{"formula": "rhombohedral Tl₂ScCsCl₆", "sg": "R3, #146", "case": "neutral Cl vacancy (VCl) (site 2 of 2), 30-atom supercell", "xc": "HSE06 hybrid DFT", "net spin moment of the cell [μB]": 1}